Simulation summary

compound & space group & method & remark & result \\
\hline
tetragonal NaCuTe & P4/nmm & DD-r2SCANH with spin-orbit coupling & - & DD-r²SCANH direct–fundamental gap difference E_g,dir − E_g 0.00 eV \\
MnCrGeO6 & Pmn21 & r2SCAN+U & - & E_form -1.93 eV atom⁻¹ \\
rhombohedral AgCuZnF6 & R-3 & r2SCAN meta-GGA & - & E_form -1.86 eV atom⁻¹ \\
cubic Ra2RuBr6 & Fm-3m & r2SCAN+rVV10 & - & E_form -1.75 eV atom⁻¹ \\
monoclinic NbBr4 & C2/m & HSE06 hybrid DFT & - & calculated lowest direct bandgap 1.80 eV \\
rhombohedral K2Ni2(SeO3)3 & R3m & r2SCAN meta-GGA & - & E_form -1.24 eV atom⁻¹ \\
cubic NaScSe2 & Fd-3m & r2SCAN meta-GGA & the crystal is unstable & energy to release solid Se 3.49 eV per Se atom \\
rhombohedral Pa3ZrS4 & R-3m & r2SCAN meta-GGA & the magnetic order is undecided & largest local moment 0.21 Bohr magnetons; spontaneous magnetization 0.03 T; absolute spin polarisation at the Fermi level 5 %; energy of the lowest non-ferromagnetic order relative to the ferromagnetic state 0.1 meV per magnetic atom \\
NaNi3O6 & C2/m & r2SCAN meta-GGA & - & E_form -1.08 eV atom⁻¹ \\
tetragonal LaHgAsO & P4/nmm & DFT (PBE) & - & calculated band gap E_g 0.23 eV \\
tetragonal K2TlVS4 & I-42m & r2SCAN meta-GGA & - & net spin moment 0.00 μ_B/atom \\
KFeF4 & Cmc21 & r2SCAN+rVV10 & - & density 3.29 g/cm^3; energy relative to the most stable decomposition products 12 meV per atom; cohesive energy of the solid 4.41 eV atom⁻¹ \\
tetragonal YCoIn5 & P4/mmm & r2SCAN meta-GGA & - & incompressibility 77 GPa \\
tetragonal FeCrWO6 & P-421m & PBE+U & - & density 6.57 g/cm^3 \\
rhombohedral K3Au3Bi2 & R-3m & r2SCAN+rVV10, under hydrostatic pressure & - & bulk modulus K under hydrostatic loading 24 GPa \\
K3Mn2O8 & R-3m & r2SCAN meta-GGA & - & density 2.95 g/cm^3; energy relative to the most stable decomposition products -20 meV per atom; cohesive energy of the solid 4.17 eV atom⁻¹; N(E_F) 0.49 per eV per atom \\